LAK on r2SCAN geometries gives an O atom (of a hydroxyl; neighbours Zn at 2.01 Å (which has 4 O), Zn at 2.01 Å (5 O), Zn at 2.04 Å (4 O); H at 0.971 Å; 0.97 Å from the defect) at interstitial H (charge +1; as a hydroxyl; nearest metals Zn at 2.2 Å, Zn at 2.3 Å, Zn at 2.5 Å, Zn at 2.7 Å and Zn at 2.7 Å) in amorphous In-Zn mixed oxide with a molar In-to-Zn ratio of 1:3 (remark: such values missed their lab check; a learned potential made the glass) a ¹⁷O quadrupolar coupling constant C_Q of -6.24 MHz and an electric-field-gradient (EFG) asymmetry η of 0.37.
PBEsol ΔSCF on r2SCAN+rVV10 geometries gives a Zr atom (in C11H24N3Zr; bonded to 3 N and 5 C, and to O of the surface) of reacted ZrCp(NMe2)3 (turned into C11H24N3Zr (with H from the slab, on O)) on amorphous Al2O3 with 7.2 OH per nm² (coverage 0.45 per nm²) (remark: not checked against measurements; one small patch, and a learned potential made the glass; the surface is metastable, as it has a lower form; other products may be lower; less sure for a transition metal in a compound) a Zr 3d5/2 core-level shift (CLS) vs. gas-phase CpZr(NMe2)3 Zr bonded to 3 N and 5 C of 0.78 eV.
r²SCAN predicts that a scandium vacancy in bixbyite Sc2O3 (6-fold O-coordinated Sc site, mean distance 2.12 Å, total magnetic moment 0 μB for q = -1 and 1 μB for q = -2, metastable configuration for q = -2) (remark: one charge is never the lowest (negative U); the carrier changes its orbital on the way; one vibration describes it poorly; from an extrapolated curve; such barriers missed their lab check, and real ones can be far lower) has a classical activation energy for electron capture at charge -1, from the CC diagram of 0.03 eV and a classical hole capture barrier at charge -2 from the configuration coordinate diagram of 0.03 eV.
PBE0-D3(BJ)/SMD//B3LYP-D4 gives aqueous-phase scission of the aluminum–oxygen bond in Al(OH)2(H2O)-OAl(OH)2(H2O) (a molecular model for Al2O3) by H2O2 (whose oxygen–oxygen bond stays intact) (3 additional explicit water molecules, 1 M etchant, pathway in which the metal first binds the incoming group) (remark: this method missed its lab check; the change with temperature is unreliable; the metal has fewer neighbors than in many solids, so may react far more easily than its film; the metal may hold too few waters; ωB97M-V's barriers on metals are below measured ones; forms with a further bridge, which can be much lower, were left out) a log₁₀(k_TST/s⁻¹) per bond (80 °C, [etchant] = 1 M) of 5.1.
optB88-vdW//rev-vdW-DF2 predicts that the reaction Ni(iPr-dad)2(g) + 19 O2(g) → Ni(s) + 12 CO2(g) + 4 HCN(g) + 14 H2O(g) (iPr-dad: 1,4-diisopropyl-1,4-diazabutadiene) (remark: this method missed its lab check, putting depositions too far uphill) has a ΔE_rxn (electronic) of -71.19 eV, a Gibbs free energy of reaction at 200 °C and 1 bar partial pressure of each gas of -78.46 eV, a Gibbs free energy of reaction at 300 °C and 1 bar partial pressure of each gas of -79.95 eV and a Gibbs free energy of reaction at 400 °C and 1 bar partial pressure of each gas of -81.44 eV.
rev-vdW-DF2 predicts that dissociation of adsorbed SiH3N(CH3)2 into adsorbed N(CH3)2 and SiH3 on the Si-terminated (111) surface of C54 TiSi2 carrying 4.4 CH3CH(CH3)O per nm² (1.36 nm² of surface per periodic cell) (remark: this method missed its lab check on clean surfaces' barriers; the layer has a lower arrangement that the search missed; the surface itself rearranges; counts from the reactant's rearranged layer; the top may be too high, as its layer is in a higher form than the reactant's; the search may have missed a lower arrangement of the layer; it binds differently on the clean surface; the clean surface's value is doubtful) has a transition-state energy relative to that on the clean surface, both referenced to the gas phase of 3.37 eV.
RPBE//rev-vdW-DF2 predicts that the dissociation of adsorbed AlCl3 into adsorbed AlCl2 and Cl on CO-precovered Al/Ni-terminated NiAl(110) (8.5 CO/nm²) (0.94 nm² of surface per periodic cell) (remark: the barrier may be too high, as the path starts above the reactants' lowest state; the saddle has no imaginary mode on a rigid slab; the reactant is unbound in this method, so this means little) has a forward activation barrier from the adsorbed reactant of 0.68 eV.
rev-vdW-DF2 gives the reaction 5 MoO2Br2(g) + 18 SiH3N(CH3)2(g) → Mo5Si3(s) + 18 CH3NCH2(g) + 5 SiBr2(g) + 10 SiO(g) + 36 H2(g) (remark: this method missed its lab check, putting depositions too far uphill) a ΔE_rxn (electronic) of 38.22 eV, a Gibbs free energy of reaction at 200 °C and 1 bar partial pressure of each gas of 5.06 eV, a Gibbs free energy of reaction at 300 °C and 1 bar partial pressure of each gas of -0.85 eV and a Gibbs free energy of reaction at 400 °C and 1 bar partial pressure of each gas of -6.80 eV.
HSE06 ΔSCF on r2SCAN geometries predicts that substitutional fluorine on the oxygen site paired with substitutional magnesium on the titanium site in rutile TiO2 [P4_2/mnm, No. 136] (charge -1, atom: Mg with 1 F at 2.01 Å and 5 O at 2.02 to 2.04 Å, part of the defect) (remark: such values missed their lab check, which had only other elements; the frozen core may make Mg's shifts 10 to 20% too large) has a ΔE_B(Mg 2p) relative to Mg_Ti (q = -2) of 0.21 eV.
binary-encounter-Bethe (BEB) theory on G0W0 levels//ωB97X-D3(BJ) predicts that gaseous OsI (name: osmium monoiodide) (remark: not checked against measurements) has a total cross section for ionization by electron impact at 8 eV of 0.0811 Å², a total cross section for ionization by electron impact at 10 eV of 0.878 Å², a total cross section for ionization by electron impact at 12 eV of 2.48 Å², a total cross section for ionization by electron impact at 15 eV of 5.05 Å², a total cross section for ionization by electron impact at 20 eV of 8.13 Å² and a total cross section for ionization by electron impact at 30 eV of 11.5 Å².
rev-vdW-DF2 predicts that the band of the symmetric Si-C stretch of CH3 bonded to Si (mixed with the Al-N stretch of N bonded to three Al and Si; skeletal bend at Al bonded to four N; the higher in wavenumber of 2 such; one mode per cell) at the reacting site after the step SiMe3(NMe2) → SiMe3* + NMe2* on bare (10-10) facet of AlN (cell covering 0.9 square nanometres) (remark: not checked against measurements; the product may have lower forms; less sure, as it couples to atoms that were held) has an IR intensity per cell with the field normal to the surface of 0.1 km/mol.
r2SCAN+rVV10 predicts that a shorted MFM stack of RuAl(110)/o-Hf0.5Zr0.5O2(001) (Pca21)/RuAl(110) (8 cation planes thick, ordered alloy, CsCl-type RuAl strained to fit the film, abrupt single-domain model, polarization counted from cubic fluorite, with 1/2 O removed and 1/2 N added for each outermost cation at its top interface, polarized toward the top interface, at the interface that the polarization points toward) (remark: not checked against measurements) has a maximum protrusion of film oxygen beyond the film's outermost cations of 0.46 Å.